Relaxed structures from a DFT study of Ni at the coincidence interface of Rh(111) with bcc Ta(110)

They can include metastable forms and reference structures, such as a clean host or a free molecule. Learned potentials proposed many of the starting structures, and made any amorphous part.

A periodic cell (NiRh83Ta40, net moment 1.8 μB), relaxed in r2SCAN with the first 22 atoms held:
124
Lattice="-4.0309 6.9817 0 -6.7181 -6.9817 0 -1.6862 0.5122 24.852" pbc="T T T"
Ta -6.962 -2.056 20.617
Ta -7.423 0.761 20.642
Ta -2.049 0.761 20.642
Ta -5.618 4.926 20.617
Ta -9.33 -3.496 20.652
Ta -9.821 -0.754 20.651
Ta -4.446 -0.754 20.651
Ta -10.343 2.073 20.652
Ta -4.969 2.073 20.652
Ta -7.986 3.486 20.652
Rh -5.959 -2.443 22.842
Rh -4.616 4.539 22.842
Rh -7.479 -4.71 22.873
Rh -8.701 -2.368 22.888
Rh -7.414 -0.171 22.936
Rh -8.74 2.199 22.877
Rh -3.366 2.199 22.877
Rh -6.136 2.272 22.873
Rh -7.358 4.614 22.888
Rh -6.07 6.811 22.936
Rh -10.134 -0.016 22.974
Rh -4.759 -0.016 22.974
Rh -7.068 -6.047 0.296
Rh -8.381 -3.719 0.297
Rh -5.706 -3.693 0.273
Rh -9.744 -1.389 0.3
Rh -7.088 -1.358 0.314
Rh -4.369 -1.389 0.3
Rh -1.713 -1.358 0.313
Rh -5.724 0.934 0.296
Rh -8.426 0.984 0.318
Rh -3.051 0.983 0.316
Rh -7.038 3.263 0.298
Rh -4.361 3.289 0.271
Rh -7.061 -4.476 2.485
Rh -8.409 -2.151 2.488
Rh -3.034 -2.151 2.487
Rh -5.724 -2.15 2.487
Rh -9.757 0.178 2.485
Rh -7.071 0.184 2.487
Rh -4.382 0.178 2.488
Rh -1.696 0.183 2.487
Rh -8.404 2.518 2.494
Rh -5.713 2.507 2.481
Rh -3.032 2.517 2.484
Rh -4.38 4.833 2.487
Rh -5.724 -5.248 4.672
Rh -7.068 -2.923 4.68
Rh -4.38 -2.922 4.684
Rh -8.41 -0.595 4.677
Rh -5.722 -0.594 4.676
Rh -3.036 -0.594 4.678
Rh -7.063 1.733 4.677
Rh -4.379 1.733 4.676
Rh -1.693 1.733 4.678
Rh -5.724 4.058 4.68
Rh -3.036 4.057 4.682
Rh -4.38 6.387 4.678
Rh -7.07 -6.019 6.866
Rh -8.42 -3.699 6.874
Rh -5.726 -3.708 6.87
Rh -9.75 -1.368 6.869
Rh -7.059 -1.372 6.864
Rh -4.376 -1.358 6.875
Rh -8.407 0.962 6.865
Rh -5.716 0.955 6.875
Rh -3.042 0.953 6.877
Rh -7.075 3.285 6.872
Rh -4.385 3.27 6.874
Rh -5.719 5.609 6.869
Rh -5.701 -2.158 9.03
Rh -3.038 -2.11 9.047
Rh -7.033 0.166 9.031
Ni -4.391 0.21 9.03
Rh -1.673 0.173 9.038
Rh -4.36 4.807 9.041
Rh -7.093 -4.447 9.055
Rh -8.406 -2.127 9.057
Rh -9.763 0.201 9.053
Rh -8.425 2.507 9.077
Rh -5.747 2.524 9.052
Rh -3.066 2.482 9.083
Rh -5.67 -0.632 11.18
Rh -3.066 -0.496 11.224
Rh -4.348 6.325 11.232
Rh -9.682 -2.942 11.324
Rh -7.073 -2.865 11.33
Rh -4.308 -2.937 11.311
Rh -8.403 -0.505 11.267
Rh -7.114 1.695 11.305
Rh -1.746 1.689 11.315
Rh -4.483 1.761 11.345
Rh -5.731 4.114 11.325
Rh -9.859 1.772 11.361
Ta -7.81 -4.161 13.545
Ta -5.446 -2.749 13.544
Ta -2.983 -1.434 13.529
Ta -5.974 0.067 13.527
Ta -6.465 2.812 13.539
Ta -4.114 4.237 13.548
Ta -8.372 -1.441 13.557
Ta -11.343 0.083 13.552
Ta -8.835 1.381 13.581
Ta -3.466 1.383 13.573
Ta -6.334 -4.876 15.941
Ta -9.321 -3.47 15.919
Ta -6.892 -2.091 15.917
Ta -9.85 -0.683 15.915
Ta -4.474 -0.685 15.898
Ta -7.41 0.709 15.921
Ta -2.044 0.714 15.924
Ta -4.99 2.108 15.934
Ta -7.975 3.507 15.913
Ta -5.555 4.896 15.913
Ta -7.817 -4.185 18.28
Ta -5.428 -2.782 18.256
Ta -8.378 -1.386 18.269
Ta -3.005 -1.386 18.265
Ta -11.319 0.008 18.285
Ta -5.942 0.007 18.281
Ta -8.899 1.412 18.278
Ta -3.526 1.412 18.276
Ta -6.473 2.796 18.276
Ta -4.087 4.2 18.256

A periodic cell (NiRh83Ta40), relaxed in r2SCAN with the first 22 atoms held:
124
Lattice="-4.0309 6.9817 0 -6.7181 -6.9817 0 -1.6862 0.5122 24.852" pbc="T T T"
Ta -6.962 -2.056 20.617
Ta -7.423 0.761 20.642
Ta -2.049 0.761 20.642
Ta -5.618 4.926 20.617
Ta -9.33 -3.496 20.652
Ta -9.821 -0.754 20.651
Ta -4.446 -0.754 20.651
Ta -10.343 2.073 20.652
Ta -4.969 2.073 20.652
Ta -7.986 3.486 20.652
Rh -5.959 -2.443 22.842
Rh -4.616 4.539 22.842
Rh -7.479 -4.71 22.873
Rh -8.701 -2.368 22.888
Rh -7.414 -0.171 22.936
Rh -8.74 2.199 22.877
Rh -3.366 2.199 22.877
Rh -6.136 2.272 22.873
Rh -7.358 4.614 22.888
Rh -6.07 6.811 22.936
Rh -10.134 -0.016 22.974
Rh -4.759 -0.016 22.974
Rh -7.043 -6.052 0.296
Rh -8.356 -3.723 0.297
Rh -5.681 -3.697 0.27
Rh -9.722 -1.395 0.299
Rh -7.065 -1.362 0.316
Rh -4.347 -1.394 0.299
Rh -1.69 -1.362 0.315
Rh -5.699 0.929 0.295
Rh -8.4 0.979 0.318
Rh -3.025 0.979 0.319
Rh -7.013 3.258 0.295
Rh -4.338 3.284 0.27
Rh -7.017 -4.482 2.482
Rh -8.369 -2.159 2.49
Rh -5.683 -2.156 2.487
Rh -2.995 -2.159 2.487
Rh -9.716 0.17 2.488
Rh -7.03 0.175 2.489
Rh -4.342 0.17 2.487
Rh -1.655 0.176 2.489
Rh -8.365 2.509 2.484
Rh -5.674 2.499 2.481
Rh -2.99 2.51 2.485
Rh -4.34 4.825 2.486
Rh -5.665 -5.257 4.677
Rh -7.012 -2.934 4.685
Rh -4.324 -2.934 4.681
Rh -8.354 -0.605 4.682
Rh -5.668 -0.608 4.681
Rh -2.978 -0.607 4.678
Rh -7.01 1.724 4.676
Rh -4.323 1.722 4.674
Rh -1.634 1.724 4.674
Rh -5.668 4.046 4.678
Rh -2.981 4.048 4.68
Rh -4.323 6.376 4.678
Rh -6.992 -6.033 6.865
Rh -8.349 -3.708 6.875
Rh -5.653 -3.717 6.872
Rh -9.682 -1.382 6.875
Rh -6.994 -1.389 6.875
Rh -4.306 -1.383 6.873
Rh -8.334 0.946 6.875
Rh -5.65 0.946 6.866
Rh -2.959 0.944 6.862
Rh -7.002 3.269 6.875
Rh -4.314 3.262 6.867
Rh -5.647 5.59 6.868
Rh -6.942 0.145 9.044
Rh -1.569 0.143 9.032
Rh -4.289 0.177 9.049
Rh -4.289 4.787 9.049
Rh -7.013 -4.463 9.052
Rh -5.629 -2.186 9.055
Rh -8.335 -2.143 9.076
Rh -2.955 -2.149 9.062
Rh -9.663 0.182 9.063
Rh -8.336 2.488 9.086
Rh -5.66 2.501 9.067
Rh -2.968 2.486 9.064
Rh -2.898 -0.525 11.249
Ni -4.362 1.738 11.161
Rh -6.995 -2.888 11.339
Rh -10.919 -0.695 11.254
Rh -5.529 -0.651 11.273
Rh -8.271 -0.526 11.279
Rh -6.978 1.674 11.329
Rh -1.65 1.675 11.279
Rh -9.763 1.756 11.322
Rh -5.636 4.056 11.344
Rh -9.625 -3.025 11.383
Rh -4.213 -2.976 11.359
Ta -7.908 -4.17 13.549
Ta -11.457 0.064 13.537
Ta -3.575 1.399 13.472
Ta -5.512 -2.785 13.555
Ta -8.449 -1.451 13.569
Ta -3.11 -1.403 13.557
Ta -6.083 0.058 13.553
Ta -8.911 1.354 13.585
Ta -6.574 2.846 13.558
Ta -4.18 4.237 13.565
Ta -6.398 -4.882 15.935
Ta -9.377 -3.468 15.923
Ta -6.944 -2.096 15.927
Ta -9.916 -0.683 15.921
Ta -4.543 -0.677 15.92
Ta -7.474 0.709 15.935
Ta -2.125 0.722 15.895
Ta -5.045 2.11 15.908
Ta -8.036 3.509 15.926
Ta -5.616 4.9 15.916
Ta -7.848 -4.189 18.276
Ta -5.456 -2.787 18.262
Ta -8.406 -1.389 18.276
Ta -3.033 -1.384 18.269
Ta -11.352 0.007 18.278
Ta -5.969 0.007 18.284
Ta -8.93 1.407 18.282
Ta -3.556 1.415 18.268
Ta -6.501 2.795 18.275
Ta -4.114 4.202 18.256

A slab (NiRh83Ta40, net moment 6.7 μB), relaxed in r2SCAN with the first 22 atoms held:
124
Lattice="-4.0309 6.9817 0 -6.7181 -6.9817 0 0 0 35.43" pbc="T T F"
Ta -6.312 -4.909 13.519
Ta -3.955 -3.496 13.519
Ta -6.962 -2.056 13.484
Ta -9.821 -0.754 13.518
Ta -4.446 -0.754 13.518
Ta -7.423 0.761 13.509
Ta -2.049 0.761 13.509
Ta -4.969 2.073 13.519
Ta -2.612 3.486 13.519
Ta -5.618 4.926 13.484
Rh -4.709 -4.783 15.744
Rh -7.479 -4.71 15.74
Rh -5.959 -2.443 15.709
Rh -3.366 2.199 15.744
Rh -6.136 2.272 15.74
Rh -4.616 4.539 15.709
Rh -8.701 -2.368 15.755
Rh -3.327 -2.368 15.755
Rh -7.414 -0.171 15.803
Rh -2.039 -0.171 15.803
Rh -10.134 -0.016 15.841
Rh -4.759 -0.016 15.841
Ta -7.837 -4.188 6.5
Ta -5.414 -2.789 6.498
Ta -8.371 -1.395 6.501
Ta -2.997 -1.395 6.501
Ta -5.955 0.002 6.499
Ta -0.58 0.002 6.499
Ta -8.911 1.397 6.505
Ta -3.537 1.397 6.505
Ta -6.493 2.794 6.5
Ta -4.071 4.192 6.498
Ta -6.356 -4.885 8.79
Ta -3.94 -3.489 8.78
Ta -6.897 -2.094 8.787
Ta -9.852 -0.696 8.788
Ta -4.478 -0.696 8.788
Ta -7.429 0.7 8.79
Ta -2.054 0.7 8.79
Ta -5.012 2.097 8.79
Ta -2.596 3.492 8.78
Ta -5.553 4.887 8.787
Ta -7.821 -4.192 11.138
Ta -5.429 -2.787 11.127
Ta -8.379 -1.393 11.138
Ta -3.005 -1.393 11.138
Ta -8.908 1.402 11.144
Ta -3.534 1.403 11.143
Ta -6.478 2.789 11.138
Ta -4.086 4.195 11.127
Ta -5.948 -0.001 11.155
Ta -0.574 -0.001 11.155
Rh -6.078 -5.489 18.037
Rh -7.389 -3.18 17.99
Rh -4.691 -3.207 18.015
Rh -6.055 -0.875 18.021
Rh -8.772 -0.845 18.034
Rh -3.398 -0.846 18.034
Rh -7.409 1.447 18.02
Rh -2.034 1.447 18.014
Rh -4.736 1.493 18.037
Rh -6.045 3.8 17.991
Rh -3.348 3.775 18.014
Rh -4.712 6.105 18.019
Rh -6.056 -3.955 20.203
Rh -7.406 -1.639 20.205
Rh -4.717 -1.64 20.205
Rh -2.031 -1.638 20.209
Rh -8.756 0.691 20.213
Rh -6.061 0.692 20.219
Rh -3.376 0.693 20.207
Rh -0.691 0.69 20.206
Rh -7.397 3.02 20.201
Rh -4.712 3.028 20.202
Rh -2.023 3.02 20.201
Rh -3.374 5.341 20.205
Rh -7.403 -4.738 22.392
Rh -4.713 -4.737 22.396
Rh -8.748 -2.414 22.398
Rh -6.058 -2.413 22.396
Rh -3.37 -2.411 22.401
Rh -10.091 -0.085 22.397
Rh -7.403 -0.085 22.395
Rh -4.714 -0.086 22.398
Rh -2.028 -0.087 22.4
Rh -6.06 2.247 22.394
Rh -3.37 2.243 22.397
Rh -4.717 4.57 22.399
Rh -6.059 -5.514 24.598
Rh -7.404 -3.188 24.6
Rh -4.71 -3.183 24.601
Rh -8.748 -0.86 24.598
Rh -6.059 -0.857 24.6
Rh -3.365 -0.865 24.615
Rh -7.402 1.468 24.599
Rh -4.716 1.468 24.601
Rh -2.031 1.461 24.601
Rh -6.059 3.805 24.614
Rh -3.377 3.798 24.603
Rh -4.723 6.118 24.613
Rh -6.061 -3.966 26.778
Rh -7.406 -1.638 26.775
Rh -4.715 -1.642 26.776
Ni -2.03 -1.636 26.791
Rh -8.748 0.693 26.772
Rh -6.061 0.692 26.769
Rh -3.369 0.677 26.776
Rh -0.693 0.679 26.776
Rh -7.399 3.031 26.775
Rh -4.723 3.03 26.775
Rh -2.034 3.015 26.784
Rh -3.378 5.351 26.776
Rh -7.405 -4.739 28.928
Rh -4.714 -4.736 28.928
Rh -8.75 -2.415 28.93
Rh -6.057 -2.411 28.929
Rh -3.352 -2.398 28.894
Rh -10.087 -0.081 28.923
Rh -7.404 -0.083 28.925
Rh -4.719 -0.084 28.92
Rh -2.03 -0.111 28.892
Rh -6.059 2.241 28.919
Rh -3.375 2.241 28.927
Rh -4.736 4.587 28.89

A slab (NiRh83Ta40, net moment 6.5 μB), relaxed in r2SCAN with the first 22 atoms held:
124
Lattice="-4.0309 6.9817 0 -6.7181 -6.9817 0 0 0 35.43" pbc="T T F"
Ta -6.312 -4.909 13.519
Ta -3.955 -3.496 13.519
Ta -6.962 -2.056 13.484
Ta -9.821 -0.754 13.518
Ta -4.446 -0.754 13.518
Ta -7.423 0.761 13.509
Ta -2.049 0.761 13.509
Ta -4.969 2.073 13.519
Ta -2.612 3.486 13.519
Ta -5.618 4.926 13.484
Rh -4.709 -4.783 15.744
Rh -7.479 -4.71 15.74
Rh -5.959 -2.443 15.709
Rh -3.366 2.199 15.744
Rh -6.136 2.272 15.74
Rh -4.616 4.539 15.709
Rh -8.701 -2.368 15.755
Rh -3.327 -2.368 15.755
Rh -7.414 -0.171 15.803
Rh -2.039 -0.171 15.803
Rh -10.134 -0.016 15.841
Rh -4.759 -0.016 15.841
Ta -7.837 -4.188 6.5
Ta -5.415 -2.789 6.498
Ta -8.372 -1.395 6.502
Ta -2.998 -1.395 6.502
Ta -5.956 0.002 6.499
Ta -0.581 0.002 6.5
Ta -8.912 1.397 6.505
Ta -3.537 1.396 6.505
Ta -6.493 2.794 6.5
Ta -4.071 4.192 6.498
Ta -6.355 -4.884 8.79
Ta -3.94 -3.489 8.78
Ta -6.897 -2.094 8.787
Ta -9.852 -0.695 8.788
Ta -4.478 -0.695 8.788
Ta -7.429 0.7 8.79
Ta -2.054 0.7 8.79
Ta -5.012 2.097 8.79
Ta -2.597 3.492 8.78
Ta -5.554 4.888 8.787
Ta -7.822 -4.192 11.138
Ta -5.429 -2.787 11.127
Ta -8.379 -1.392 11.138
Ta -3.005 -1.393 11.138
Ta -8.909 1.403 11.143
Ta -3.534 1.403 11.144
Ta -6.478 2.789 11.138
Ta -4.086 4.195 11.127
Ta -5.948 -0.001 11.155
Ta -0.574 -0.001 11.155
Rh -6.078 -5.488 18.036
Rh -7.388 -3.18 17.99
Rh -4.69 -3.206 18.015
Rh -6.054 -0.875 18.02
Rh -8.771 -0.845 18.034
Rh -3.396 -0.845 18.036
Rh -7.408 1.448 18.016
Rh -2.033 1.449 18.016
Rh -4.734 1.494 18.036
Rh -6.044 3.802 17.99
Rh -3.347 3.775 18.015
Rh -4.711 6.107 18.02
Rh -6.054 -3.954 20.203
Rh -7.405 -1.637 20.207
Rh -4.715 -1.638 20.208
Rh -2.029 -1.635 20.21
Rh -8.75 0.695 20.207
Rh -6.062 0.691 20.208
Rh -3.375 0.694 20.212
Rh -0.689 0.691 20.208
Rh -7.395 3.022 20.202
Rh -4.71 3.028 20.203
Rh -2.021 3.022 20.202
Rh -3.372 5.343 20.207
Rh -7.4 -4.734 22.392
Rh -4.711 -4.736 22.396
Rh -8.744 -2.411 22.403
Rh -6.057 -2.412 22.395
Rh -3.37 -2.411 22.401
Rh -10.086 -0.082 22.395
Rh -7.401 -0.082 22.396
Rh -4.716 -0.084 22.402
Rh -2.024 -0.081 22.407
Rh -6.057 2.247 22.394
Rh -3.368 2.245 22.398
Rh -4.713 4.57 22.397
Rh -6.058 -5.513 24.598
Rh -7.401 -3.186 24.603
Rh -4.714 -3.184 24.602
Rh -8.744 -0.857 24.603
Rh -6.055 -0.855 24.598
Rh -3.37 -0.859 24.608
Rh -7.401 1.469 24.601
Rh -4.712 1.471 24.604
Rh -2.027 1.467 24.598
Rh -6.056 3.798 24.604
Rh -3.37 3.798 24.604
Rh -4.716 6.127 24.599
Rh -6.061 -3.961 26.78
Rh -7.412 -1.64 26.786
Rh -4.719 -1.633 26.783
Rh -2.023 -1.631 26.786
Rh -8.747 0.69 26.782
Rh -6.059 0.691 26.782
Rh -3.368 0.695 26.789
Rh -0.685 0.694 26.784
Rh -7.402 3.022 26.783
Rh -4.711 3.022 26.782
Rh -2.027 3.033 26.791
Rh -3.361 5.342 26.789
Rh -7.402 -4.724 28.933
Rh -4.714 -4.736 28.937
Ni -8.741 -2.407 28.915
Rh -6.071 -2.406 28.93
Rh -3.368 -2.409 28.937
Rh -10.08 -0.09 28.933
Rh -7.412 -0.099 28.93
Rh -4.715 -0.078 28.939
Rh -2.021 -0.078 28.941
Rh -6.056 2.243 28.936
Rh -3.36 2.268 28.935
Rh -4.697 4.569 28.932

A slab (NiRh84Ta40, net moment 3.3 μB), relaxed in r2SCAN with the first 22 atoms held:
125
Lattice="-4.0309 6.9817 0 -6.7181 -6.9817 0 0 0 35.43" pbc="T T F"
Ta -6.312 -4.909 13.519
Ta -3.955 -3.496 13.519
Ta -6.962 -2.056 13.484
Ta -9.821 -0.754 13.518
Ta -4.446 -0.754 13.518
Ta -7.423 0.761 13.509
Ta -2.049 0.761 13.509
Ta -4.969 2.073 13.519
Ta -2.612 3.486 13.519
Ta -5.618 4.926 13.484
Rh -4.709 -4.783 15.744
Rh -7.479 -4.71 15.74
Rh -5.959 -2.443 15.709
Rh -3.366 2.199 15.744
Rh -6.136 2.272 15.74
Rh -4.616 4.539 15.709
Rh -8.701 -2.368 15.755
Rh -3.327 -2.368 15.755
Rh -7.414 -0.171 15.803
Rh -2.039 -0.171 15.803
Rh -10.134 -0.016 15.841
Rh -4.759 -0.016 15.841
Ni -6.354 -4.888 4.767
Ta -5.433 -2.835 6.442
Ta -0.56 0.048 6.444
Ta -7.885 -4.165 6.51
Ta -8.371 -1.395 6.479
Ta -2.997 -1.394 6.475
Ta -5.951 -0.002 6.491
Ta -8.86 1.375 6.516
Ta -3.554 1.383 6.492
Ta -6.474 2.808 6.487
Ta -4.073 4.197 6.49
Ta -6.355 -4.884 8.804
Ta -3.939 -3.492 8.769
Ta -6.896 -2.099 8.783
Ta -9.853 -0.69 8.784
Ta -4.475 -0.703 8.772
Ta -7.408 0.69 8.821
Ta -2.055 0.703 8.779
Ta -5.011 2.097 8.79
Ta -2.616 3.502 8.81
Ta -5.556 4.895 8.771
Ta -7.823 -4.191 11.146
Ta -5.428 -2.795 11.123
Ta -8.379 -1.392 11.142
Ta -3.004 -1.393 11.13
Ta -3.532 1.408 11.144
Ta -6.48 2.785 11.139
Ta -4.092 4.201 11.127
Ta -5.942 -0.006 11.155
Ta -0.574 0.007 11.152
Ta -8.907 1.402 11.152
Rh -6.078 -5.488 18.036
Rh -7.388 -3.18 17.991
Rh -4.69 -3.206 18.015
Rh -6.054 -0.876 18.02
Rh -8.771 -0.846 18.034
Rh -3.397 -0.846 18.034
Rh -7.408 1.448 18.017
Rh -2.034 1.448 18.016
Rh -4.734 1.494 18.036
Rh -6.044 3.801 17.99
Rh -3.347 3.775 18.015
Rh -4.71 6.106 18.02
Rh -6.055 -3.955 20.204
Rh -7.405 -1.638 20.207
Rh -4.716 -1.639 20.207
Rh -2.03 -1.638 20.207
Rh -8.751 0.694 20.209
Rh -6.064 0.691 20.208
Rh -3.376 0.694 20.208
Rh -0.689 0.691 20.208
Rh -7.396 3.021 20.203
Rh -4.711 3.027 20.204
Rh -2.021 3.021 20.202
Rh -3.373 5.343 20.207
Rh -7.401 -4.736 22.394
Rh -4.712 -4.738 22.398
Rh -8.745 -2.412 22.4
Rh -6.057 -2.412 22.397
Rh -3.37 -2.412 22.4
Rh -10.088 -0.083 22.398
Rh -7.401 -0.084 22.398
Rh -4.714 -0.083 22.398
Rh -2.026 -0.084 22.398
Rh -6.057 2.245 22.394
Rh -3.368 2.244 22.398
Rh -4.713 4.57 22.398
Rh -6.057 -5.513 24.603
Rh -7.401 -3.186 24.605
Rh -4.714 -3.185 24.605
Rh -8.745 -0.859 24.604
Rh -6.058 -0.858 24.605
Rh -3.37 -0.859 24.604
Rh -7.402 1.468 24.603
Rh -4.714 1.469 24.603
Rh -2.027 1.468 24.603
Rh -6.058 3.796 24.605
Rh -3.37 3.797 24.605
Rh -4.715 6.124 24.605
Rh -6.06 -3.963 26.782
Rh -7.403 -1.636 26.783
Rh -4.717 -1.635 26.783
Rh -2.029 -1.636 26.783
Rh -8.747 0.691 26.783
Rh -6.06 0.692 26.782
Rh -3.372 0.691 26.783
Rh -0.685 0.692 26.782
Rh -7.404 3.019 26.784
Rh -4.716 3.019 26.782
Rh -2.029 3.019 26.784
Rh -3.373 5.346 26.783
Rh -7.4 -4.736 28.934
Rh -4.713 -4.736 28.935
Rh -8.743 -2.409 28.935
Rh -6.056 -2.408 28.935
Rh -3.369 -2.409 28.935
Rh -10.087 -0.081 28.935
Rh -7.4 -0.081 28.935
Rh -4.712 -0.081 28.935
Rh -2.026 -0.081 28.935
Rh -6.057 2.245 28.934
Rh -3.369 2.246 28.935
Rh -4.713 4.573 28.935
